crystal; space group; system; theory; remark; result
initially bare Si0.5Ge0.5(100), with buckled dimers (p(2×2)), after adsorbing 9.8 F per nm²; -; 1.23 nm² cell; r²SCAN+rVV10; "a rebuilt layer, which a real surface needn't reach; from a provisional projection; one random arrangement of the alloy"; "mean F-Si ICOHP (added F bonded to 1 Si) -8.56 eV; mean F-Si bond order ICOBI (added F bonded to 1 Si) 0.68"
interstitial O in amorphous InGaZnO4 of low density (5.24 g/cm³); -; at a site where it rests at charge 0 as a peroxide ion, with O bonded to Ga at 1.99 Å, In at 2.21 Å, and O bonded to Zn at 2.07 Å, In at 2.25 Å, Zn at 2.29 Å; hybrid DFT (HSE06); "a learned potential made the glass; not checked against measurements, and a related check on crystals missed; one site in one model; includes a lasting rearrangement of the glass"; transition level above valence band (0/-2) 1.36 eV
oxidation of the Si–H bond in SiH3-H by peracetic acid in aqueous solution; -; 3 further explicit waters, etchant at 1 mol/L, one-step oxidation; r²SCAN-D4/SMD//B3LYP-D4; this method missed its lab check; "Gibbs energy barrier at 25 °C (largest rise from the reactants or any minimum reached first) 91.4 kJ/mol; log10 of the Eyring rate per bond in s⁻¹ (25 °C, 1 mol/L of etchant) -3.2"
reaction chd* → cyclo[CH2CHCHCHCHCH]* + H* on Ru(0001) precovered with 1.9 (EtCp) per nm²; -; 1.59 nm² cell, chd: 1,3-cyclohexadiene; r²SCAN+rVV10//rev-vdW-DF2; "the same calculation in rev-vdW-DF2 missed its lab check on clean surfaces' barriers; the clean surface's cell may differ in width"; energy of the transition state less that on the clean surface, both relative to the gas 0.67 eV
a-InGaZnO (In:Ga:Zn = 1:3:2); -; "Zn atom (bonded to 4 O; 3.60 Å from the defect) at an O vacancy holding two H (charge 0; as two H on metals; the missing O was bonded to 2 Ga and 1 Zn; nearest metals Ga at 1.7 Å, Zn at 2.0 Å, Ga at 2.0 Å, Ga at 3.1 Å and In at 3.4 Å)"; HSE06 on r²SCAN geometries; "such values missed their lab check; a learned potential made the glass"; quadrupole coupling C_Q of ⁶⁷Zn 24.5 MHz
a-InGaZnO (In:Ga:Zn = 5:1:3); -; "O atom (bonded to 3 In and 1 Zn; 3.67 Å from the defect) at interstitial H (charge +1; as a hydroxyl; nearest metals Zn at 2.3 Å, In at 2.6 Å, In at 2.7 Å, In at 2.8 Å and In at 2.9 Å)"; HSE06 on r²SCAN geometries; "such values missed their lab check; a learned potential made the glass"; quadrupole coupling C_Q of ¹⁷O 4.11 MHz
wurtzite InN; -; carbon-for-nitrogen substitution; DD-RSH-CAM; this charge state isn't settled; "distance from the C atom to its nearest neighbour, In (charge +1) 2.21 Å; displacement of the C atom from the lattice site (charge +1) 0.05 Å; distance from the C atom to its nearest neighbour, In (charge 0) 2.19 Å; displacement of the C atom from the lattice site (charge 0) 0.04 Å"
Al; Fm-3m; under a constant hydrostatic tension of 2 GPa, in shear on (111) along [11-2], other stresses relaxed, stress and strain counted from the hydrostatic state; DFT (r2SCAN); past the first instability in r2SCAN; "volume change (at 17.5% shear strain) 1.7 %; volume change (at 19.2% shear strain) 1.9 %; volume change (at 21% shear strain) 2.1 %; volume change (at 24.5% shear strain) 2.5 %"
diamond (C); -; substitutional potassium; DD-RSH-CAM; -; emission width at 300 K (electron capture at charge +1) 0.36 eV
β-Si3N4; -; sulfur-for-nitrogen substitution, on the N site with 3 Si neighbours at a mean 1.74 Å, net spin 0 μB at charge -1 and 1 μB at charge -2, in a metastable form at charge -1; DD-r²SCAN; "it has rearranged away from the named sites; one charge is never the lowest (negative U); such values missed their lab check"; "emission width at 0 K (electron capture at charge -1) 0.50 eV; emission width at 0 K (hole capture at charge -2) 0.50 eV"
gaseous ScI2(OH); -; name: hydroxodiiodoscandium; ωB97M-V//ωB97X-D3(BJ); "not checked against measurements; probably a little low, as the bonds to iodine come out too short"; "vertical electron affinity 1.33 eV; anion vertical detachment energy 1.81 eV"
NH3-mediated Ga–As bond hydrolysis in Ga(OH)2(H2O)–AsH2 (GaAs cluster model) in water; -; 3 further explicit waters, etchant at 1 mol/L, hydrolysis; LC-ωPBE-D3(BJ)/SMD//B3LYP-D4; "this method missed its lab check; the change with temperature is unreliable; the metal has fewer neighbors than in many solids, so may react far more easily than its film; the metal may hold too few waters; ωB97M-V's barriers on metals are below measured ones"; log10 of the Eyring rate per bond in s⁻¹ (80 °C, 1 mol/L of etchant) 1.5